Simulation summary

Task: estimate the ωB97M(2)//PBE0-D3(BJ) result for the gas-phase reaction [Sr(NEtMe)2]2 → 2 Sr(NEtMe)2 (remark: not checked against measurements).
Answer: dissociation enthalpy ΔH at 298 K 250.8 kJ/mol

Q: What does ωB97M-V//PBE0-D3(BJ) give for the gas-phase reaction [BMe3]2 → 2 BMe3 (remark: not checked against measurements; the dimer is a loose pair)?
A: The dissociation enthalpy ΔH at 298 K is 7.2 kJ/mol, the G(products) − G(reactants) at 298 K and 1 bar is -33 kJ/mol, the G(products) − G(reactants) at 500 K and 1 bar is -64 kJ/mol and the G(products) − G(reactants) at 700 K and 1 bar is -96 kJ/mol.

Task: estimate the ωB97M(2)//PBE0-D3(BJ) result for the gas-phase reaction [BMe2Cl]2 → 2 BMe2Cl (remark: not checked against measurements; the dimer is a loose pair).
Answer: dissociation enthalpy ΔH at 298 K 10.9 kJ/mol

Q: What does ωB97M-V//PBE0-D3(BJ) give for the gas-phase reaction [ZnHEt]2 → 2 ZnHEt (remark: not checked against measurements)?
A: The dissociation enthalpy ΔH at 298 K is 38.2 kJ/mol, the G(products) − G(reactants) at 298 K and 1 bar is -8 kJ/mol, the G(products) − G(reactants) at 500 K and 1 bar is -45 kJ/mol and the G(products) − G(reactants) at 700 K and 1 bar is -81 kJ/mol.

Task: estimate the r2SCAN-D4//PBE0-D3(BJ) result for the gas-phase reaction B2H6 → 2 BH3 (remark: not checked against measurements).
Answer: dissociation enthalpy ΔH at 298 K 186.9 kJ/mol

Task: estimate the PBE0-D3(BJ) result for the gas-phase reaction Mn2(CO)10 → 2 Mn(CO)5 (remark: not checked against measurements; the dimer is a loose pair).
Answer: dissociation enthalpy ΔH at 298 K 159.1 kJ/mol and reaction entropy at 298 K and 1 bar 221 J/(mol K)

Task: estimate the r2SCAN-D4//PBE0-D3(BJ) result for the gas-phase reaction [BH2(NH2)]2 → 2 BH2(NH2) (remark: not checked against measurements).
Answer: dissociation enthalpy ΔH at 298 K 68.8 kJ/mol

Q: What does r2SCAN-D4//PBE0-D3(BJ) give for the gas-phase reaction [V(NHMe)4]2 → 2 V(NHMe)4 (remark: not checked against measurements; a ground state's spin is unsure)?
A: The dissociation enthalpy ΔH at 298 K is 69.6 kJ/mol.

Q: What does ωB97M-V//PBE0-D3(BJ) give for the gas-phase reaction [InH2Cl]2 → 2 InH2Cl (remark: not checked against measurements)?
A: The dissociation enthalpy ΔH at 298 K is 131.2 kJ/mol, the G(products) − G(reactants) at 298 K and 1 bar is 82 kJ/mol, the G(products) − G(reactants) at 500 K and 1 bar is 48 kJ/mol and the G(products) − G(reactants) at 700 K and 1 bar is 15 kJ/mol.

Task: estimate the r2SCAN-D4//PBE0-D3(BJ) result for the gas-phase reaction [GaI]2 → 2 GaI.
Answer: dissociation enthalpy ΔH at 298 K 68.9 kJ/mol

Task: estimate the PBE0-D3(BJ) result for the gas-phase reaction [SnCl4]2 → 2 SnCl4 (remark: the dimer is a loose pair).
Answer: dissociation enthalpy ΔH at 298 K 14.7 kJ/mol and reaction entropy at 298 K and 1 bar 134 J/(mol K)

Task: estimate the CCSD(T)//PBE0-D3(BJ) result for the gas-phase reaction [YF3]2 → 2 YF3 (remark: not checked against measurements).
Answer: dissociation enthalpy ΔH at 298 K 265.0 kJ/mol

Q: What does optB88-vdW//PBE0-D3(BJ) give for the gas-phase reaction Mo2Br8 → 2 MoBr4 (remark: not checked against measurements; a ground state's spin is unsure)?
A: The ΔH_diss at 298 K is 36.1 kJ/mol.

Q: What does ωB97M-V//PBE0-D3(BJ) give for the gas-phase reaction [GaCl2(NEt2)]2 → 2 GaCl2(NEt2) (remark: not checked against measurements)?
A: The dissociation enthalpy ΔH at 298 K is 245.8 kJ/mol, the G(products) − G(reactants) at 298 K and 1 bar is 173 kJ/mol, the G(products) − G(reactants) at 500 K and 1 bar is 127 kJ/mol and the G(products) − G(reactants) at 700 K and 1 bar is 83 kJ/mol.

Q: What does ωB97M(2)//PBE0-D3(BJ) give for the gas-phase reaction [Ga(OiPr)]2 → 2 Ga(OiPr) (remark: not checked against measurements)?
A: The dissociation enthalpy ΔH at 298 K is 123.8 kJ/mol.

Q: What does CCSD(T)//PBE0-D3(BJ) give for the gas-phase reaction [InMe2(OH)]2 → 2 InMe2(OH) (remark: not checked against measurements)?
A: The dissociation enthalpy ΔH at 298 K is 203.4 kJ/mol.